Within HISS, a neutral As-on-S antisite (site 2 of 2) in Sc4SiAsS2 (P2/m) (32-atom cell) is found to have a near-Fermi-level density of states (DOS, window half-width ≈ 0.4 eV) of 0.174 states/eV per atom. Within SCAN+rVV10, hexagonal dinickel germanide (Ni2Ge) (P-62m, No. 189) is found to have a near-Fermi-level density of states (DOS, window half-width ≈ 0.4 eV) of 0.453 states/eV per atom. Sn4GeSi3 (R3m) was studied in GGA-PBEsol (remark: doubtful: the average over energy may be far from the value at the Fermi level itself, and can even change the other way), where its near-Fermi-level density of states (DOS, window half-width ≈ 0.4 eV) equals 0.218 states/eV per atom. Within r²SCAN, Ti2Rh2Ni2GaAl (P-4m2) is found to have a near-Fermi-level density of states (DOS, window half-width ≈ 0.4 eV) of 0.805 states/eV per atom. Within r²SCAN, orthorhombic DyY2PdIn5 (Amm2, No. 38) (remark: doubtful: the cells may be in different spin or electronic states, so their differences needn't come from the stated change) is found to have a near-Fermi-level density of states (DOS, window half-width ≈ 0.4 eV) of 0.667 states/eV per atom, a spin polarisation in the vicinity of the Fermi level of -54.91 %, a largest on-site spin moment of 4.635 Bohr magnetons and an Y3PdIn5–Dy3PdIn5 mixing energy (P-62m endmembers as reference) of 12.22 meV atom⁻¹. orthorhombic AgCu7 (Cmmm, No. 65) was studied in HSE06, where its near-Fermi-level density of states (DOS, window half-width ≈ 0.4 eV) equals 0.220 states/eV per atom. hexagonal Co3Si (P6_3/mmc, No. 194) was studied in r²SCAN (remark: doubtful: a missing or small moment may come from starting with too little spin, or none), where its near-Fermi-level density of states (DOS, window half-width ≈ 0.4 eV) equals 1.061 states/eV per atom. Within GGA-PBEsol, Pb substituting for Si in Heusler Co2FeSi (1 in 8) is found to have a near-Fermi-level density of states (DOS, window half-width ≈ 0.4 eV) of 1.047 states/eV per atom, a spin polarisation in the vicinity of the Fermi level of -62.91 %, a total spin moment m_s of the cell of 41.82 Bohr magnetons and a largest on-site spin moment of 2.757 Bohr magnetons.